Calculations on BaAgAl6 [P4/mmm, tetragonal] with PET-OMAD-S (machine-learned potential) yield a softest optical mode frequency at q = 0 (negative if unstable) of 62.72 cm^-1.